non-crystalline SiO2 with 4.1 surface OH groups per square nanometer, reaction O-H* + HfCp(NMe2)3 → O-Hf(C5H5)(NMe2)2* + HNMe2 (HfCp(NMe2)3 = (cyclopentadienyl)tris(dimethylamido)hafnium) at a full inhibitor layer of bis(dimethylamino)dimethylsilane (bound by SiMe2(NMe2)2 + H* → SiC4H12N* + C2H7N; 2.1 per nm²), 1.45 nm² periodic slab model by rev-vdW-DF2//r2SCAN+rVV10 (remark: not checked against measurements; an unconfirmed saddle; one patch of a glass that a learned potential made; the slab has a lower form) -> energy of the transition state with respect to the separated reactants -0.04 eV, activation energy from the adsorbed state 0.69 eV, increase in TS energy caused by the inhibitor, relative to the uninhibited surface, each at its best site 1.43 eV
bare (0001) face of ruthenium, reaction HfCpCl3 → Hf(C5H5)Cl2* + Cl* (HfCpCl3 = trichloro(cyclopentadienyl)hafnium) at a full inhibitor layer of bis(dimethylamino)dimethylsilane (bound by SiMe2(NMe2)2 → SiC6H17N2* + ½ H2; 1.9 per nm²), 1.57 nm² periodic slab model by r2SCAN+rVV10 (remark: not checked against measurements; the inhibitors move aside, over an unknown barrier; the top may be a constrained point on the way into the layer) -> energy of the transition state with respect to the separated reactants 0.50 eV, increase in TS energy caused by the inhibitor, relative to the uninhibited surface, each at its best site 3.39 eV
non-crystalline Si3N4 with 4.3 surface NH2 and 4.3 surface NH per square nanometer, reaction [C11H19O2]* + Ru(EtCp)2 → EtCp* + [C11H19O2]Ru(EtCp) (Ru(EtCp)2 = bis(ethylcyclopentadienyl)ruthenium) at a full inhibitor layer of 2,2,6,6-tetramethyl-3,5-heptanedione (enol) (bound by Hthd + NH2* → C11H19O2* + NH3; 1.7 per nm²), less one molecule per cell,, 1.16 nm² periodic slab model by r2SCAN+rVV10 (remark: not checked against measurements; from a constrained structure, not a true saddle; its edge-sharing tetrahedra may be unusually reactive; one patch of a glass that a learned potential made; the reference layer relaxed to a lower form; the slab has a lower form) -> energy of the transition state with respect to the separated reactants 6.50 eV
bare (110) face of tungsten, reaction Hf(NMe2)4 → Hf(NMe2)3* + NMe2* (Hf(NMe2)4 = tetrakis(dimethylamido)hafnium) at a full inhibitor layer of pyrrole (bound by pyrrole → C4H4N* + ½ H2; 4.7 per nm²), less one molecule per cell,, 1.48 nm² periodic slab model by rev-vdW-DF2//r2SCAN+rVV10 (remark: not checked against measurements) -> energy of the transition state with respect to the separated reactants 0.85 eV, activation energy from the adsorbed state 1.82 eV, increase in TS energy caused by the inhibitor, relative to the uninhibited surface, each at its best site 3.85 eV, reaction energy with the products still adsorbed, referenced to the separated reactants 0.43 eV
non-crystalline Al2O3 with 7.2 surface OH groups per square nanometer, reaction O-H* + MoCl5 → O-MoCl4* + HCl at a full inhibitor layer of pyrrole (bound by pyrrole + OH* → C4H4N* + H2O; 2.7 per nm²), 1.11 nm² periodic slab model by optB88-vdW//r2SCAN+rVV10 (remark: not checked against measurements; from a constrained structure, not a true saddle; one patch of a glass that a learned potential made; the slab has a lower form; the true top may be higher) -> energy of the transition state with respect to the separated reactants -1.17 eV, activation energy from the adsorbed state 0.37 eV, increase in TS energy caused by the inhibitor, relative to the uninhibited surface, each at its best site 0.06 eV
amorphous Si2N2O network, reaction Si-O + HF → Si-F + H-O of one molecule with one Si-O bond, scissile bond of 1.63 Å chosen to give a low-energy transition structure, attacked Si center bearing 3 O and 1 N, departing O 2-fold coordinated by Si with a bond angle of 122° by r2SCAN+rVV10 (remark: barely checked against measurements; a learned potential made the glass; probably about 0.2 eV too low, to judge by coupled cluster on molecules; the attacked bond doesn't fully break) -> E_TS (vs. free gas + empty glass) 0.28 eV, ΔE‡ relative to the molecule's lowest minimum beside the bond 0.89 eV
bare (111) face of copper, reaction [C4H10O3P]* + HfCp(NMe2)3 → NMe2* + [C4H10O3P]Hf(C5H5)(NMe2)2* (HfCp(NMe2)3 = (cyclopentadienyl)tris(dimethylamido)hafnium) at a full inhibitor layer of butylphosphonic acid (bound by BuPO3H2 → PC4H10O3* + ½ H2; 5.4 per nm²), 1.48 nm² periodic slab model by optB88-vdW//r2SCAN+rVV10 (remark: not checked against measurements; a higher saddle may lie on the way; a surface atom is drawn up, over an unknown barrier; an inhibitor lifts off the surface, over an unknown barrier; from a constrained structure, not a true saddle; the true top may be higher) -> energy of the transition state with respect to the separated reactants 0.01 eV, activation energy from the adsorbed state 0.79 eV
bare (110) face of molybdenum, reaction HfCl4 → HfCl4* (between the inhibitors) at a full inhibitor layer of trimethoxy(propyl)silane (bound by Si(nPr)(OMe)3 → SiC5H13O2* + CH2O* + ½ H2; 2.0 per nm²), less one molecule per cell,, 1.54 nm² periodic slab model by rev-vdW-DF2//r2SCAN+rVV10 (remark: not checked against measurements; the top may be a constrained point on the way into the layer) -> energy of the transition state with respect to the separated reactants -0.58 eV, activation energy from the adsorbed state 1.81 eV